Calculated properties

[r2SCAN meta-GGA] monoclinic Zr2Ni2Zn3 (space group C2/m): unscreened plasma energy of free electrons = 4.00 eV, least unscreened plasma energy over polarisations = 2.79 eV, lowest plasmon = 14.76 eV, plasmonic quality −ε1/ε2 at 633 nm = 0.26, sunlight absorbed by an opaque piece = 38 %, daylight through a 10 nm film = 26 %
[r2SCAN meta-GGA] rhombohedral La2Rh3Au (space group R-3m): unscreened plasma energy of free electrons = 3.67 eV, lowest plasmon = 9.83 eV, plasmonic quality −ε1/ε2 at 633 nm = 0.22, sunlight absorbed by an opaque piece = 40 %, daylight through a 10 nm film = 22 %, width of hyperbolic range = 0.00 eV